Computed values

With DFT-r2SCAN, we obtain for Dy2Pt2In (P4/mbm) a formation energy of -1.23 eV atom⁻¹. Calculations on In<sub>2</sub>SnTe<sub>3</sub> (Immm) with r2SCAN+rVV10 yield a formation energy of -0.34 eV atom⁻¹. Calculations on MgBe<sub>2</sub>Te<sub>3</sub> (Cc) with r2SCAN+rVV10 yield a formation energy of -0.61 eV atom⁻¹. Calculations on SrBiGaTiO<sub>6</sub> (Pm) with DFT-r2SCAN yield a formation energy of -2.52 eV atom⁻¹. With DFT-r2SCAN, we obtain for Mn3Fe4Co8Ga (Pm-3m) a formation energy of -0.21 eV atom⁻¹. With DFT-r2SCAN, we obtain for TaMo<sub>8</sub>Fe (P4/m) a formation energy of 0.00 eV atom⁻¹. Calculations on W<sub>7</sub>Te<sub>6</sub>S<sub>8</sub> (P-6) with HSE06+D3 yield a formation energy of -0.53 eV atom⁻¹. Calculations on HgTe<sub>2</sub> (Pa-3) with r2SCAN+rVV10 yield a formation energy of -0.01 eV atom⁻¹. Calculations on In<sub>3</sub>SnSi<sub>4</sub>O<sub>14</sub> (P2) with DFT-r2SCAN yield a formation energy of -2.43 eV atom⁻¹. With DFT-r2SCAN, we obtain for wolframite InTaO4 (P2/c) a formation energy of -2.63 eV atom⁻¹. With DFT-r2SCAN, we obtain for Cs<sub>8</sub>AlO<sub>4</sub> (Ibam) a formation energy of -1.44 eV atom⁻¹. With DFT-r2SCAN, we obtain for GeBrCl (P3m1) a formation energy of -0.68 eV atom⁻¹. With r2SCAN+rVV10, we obtain for Er2HfS5 (C2/m) a formation energy of -2.14 eV atom⁻¹. With DFT-r2SCAN, we obtain for Hf<sub>2</sub>(CN<sub>2</sub>)N<sub>2</sub> (P-3m1) a formation energy of -1.29 eV atom⁻¹. Calculations on Ca<sub>9</sub>Sn<sub>3</sub>Si<sub>4</sub>O<sub>16</sub>I<sub>8</sub> (P1) with r2SCAN+rVV10 yield a formation energy of -2.59 eV atom⁻¹. Calculations on CdIn (P4/mmm) with r2SCAN+rVV10 yield a formation energy of 0.04 eV atom⁻¹. With DFT-r2SCAN, we obtain for Fe<sub>5</sub>Co<sub>4</sub>Al (Amm2) a formation energy of -0.24 eV atom⁻¹. With r2SCAN+U, we obtain for Cr2TiV2O10 (P21/m) a formation energy of -2.54 eV atom⁻¹. With rev-vdW-DF2, we obtain for BaPt(CN)<sub>4</sub> (P4/mcc) a formation energy of -0.21 eV atom⁻¹. With DFT-r2SCAN, we obtain for FeOsSi<sub>4</sub> (Cmce) a formation energy of -0.36 eV atom⁻¹. Calculations on MgPt3O6 (Cmmm) with DFT-HSE06 yield a formation energy of -1.00 eV atom⁻¹. Calculations on ordered Cd<sub>0.5</sub>Zn<sub>0.5</sub>Te<sub>0.5</sub>Se<sub>0.5</sub> (R3m) with DFT-r2SCAN yield a formation energy of -0.68 eV atom⁻¹. Calculations on SrLaC<sub>4</sub> (I4<sub>1</sub>/amd) with DFT-r2SCAN yield a formation energy of -0.21 eV atom⁻¹. Calculations on FeAl2(PO4)3 (R-3c) with r2SCAN+U yield a formation energy of -2.67 eV atom⁻¹.